## zinc-blende SiGe [F-43m], Tc on Si's site, an ordered alloy, charge 0, spin 1/2, about D2d symmetry, nucleus: Ge with 4 Si at 2.40 to 2.41 Å, 6.06 Å from the atom with the most spin, mean of 8 alike
PBEsol on HSE06 geometries results
remark: another electronic state than HSE06's; not a gapped ground state in this method
net spin on the atom (in its Voronoi cell): 0.002 electrons

## wurtzite AlN [P63mc], Y on Al's site next to a vacancy of Al, charge -1, spin 1, about Cs symmetry, nucleus: Al with 4 N at 1.86 to 1.90 Å, 1.86 Å from the atom with the most spin, mean of 2 alike
r2SCAN on HSE06 geometries results
net spin on the atom (in its Voronoi cell): -0.001 electrons

## silicon (Si), Co-Ga pair (Co_i–Ga_Si), charge 0, spin 1, about C3v symmetry, nucleus: Si with 4 Si at 2.35 to 2.36 Å, 4.49 Å from the atom with the most spin, mean of 6 alike
DD-PBE0 on HSE06 geometries results
net spin on the atom (in its Voronoi cell): 0.011 electrons

## monoclinic hafnia [P21/c, #14], W-Sn pair (W_Hf–Sn_Hf), charge 0, spin 1, about C1 symmetry, nucleus: Sn with 7 O at 2.03 to 2.35 Å, part of the defect, 3.41 Å from the atom with the most spin
PBEsol on HSE06 geometries results
net spin on the atom (in its Voronoi cell): 0.028 electrons

## 4H-silicon carbide, F-Sc pair (F_i–Sc_Si), 4H polytype, charge -1, spin 1/2, on the quasi-cubic site of Si, about C1 symmetry, nucleus: Si with 4 C at 1.87 to 1.91 Å, 1.89 Å from the atom with the most spin
PBEsol on HSE06 geometries results
remark: this charge is never the stable one
net spin on the atom (in its Voronoi cell): 0.005 electrons

## zircon-type hafnium silicate, Si-B pair (Si_Hf–B_Si), charge -2, spin 1/2, about Cs symmetry, nucleus: Si with 3 O at 1.75 to 1.80 Å, part of the defect and with the most spin
r2SCAN on HSE06 geometries results
net spin on the atom (in its Voronoi cell): 0.611 electrons

## theta-aluminum oxide, Mg-Mg pair (Mg_Al–Mg_Al), charge 0, spin 1, on the Al site with 6 O at a mean 1.93 Å and the Al site with 6 O at a mean 1.93 Å, about Ci symmetry, nucleus: Mg with 6 O at 1.96 to 2.13 Å, part of the defect, 2.13 Å from the atom with the most spin, mean of 2 alike
PBEsol on HSE06 geometries results
net spin on the atom (in its Voronoi cell): -0.003 electrons

## zinc-blende GaP [F-43m], N on P's site next to O on P's site, charge 0, spin 1/2, about Cs symmetry, nucleus: Ga with 1 N at 2.05 Å and 2 P at 2.43 Å, with the most spin
DD-PBE0 on HSE06 geometries results
net spin on the atom (in its Voronoi cell): 0.389 electrons